Formula, System, Method, Remark, Arrhenius E_a for molecular desorption at 250 °C [eV], log10(k_des/s⁻¹) for molecular desorption at 150 °C, log10(k_des/s⁻¹) for molecular desorption at 250 °C, log10(k_des/s⁻¹) for molecular desorption at 350 °C, log10(k_des/s⁻¹) for molecular desorption at 450 °C
amorphous HfO2 with 6.7 OH per 100 Å² of surface, "tricarbonyl(trimethylenemethane)ruthenium adsorbed, 1.19 nm² supercell", transition-state theory on rev-vdW-DF2//r2SCAN+rVV10, not checked against measurements; one patch of a glass that a learned potential made, 0.57, 10.1, 11.5, 12.4, 13.0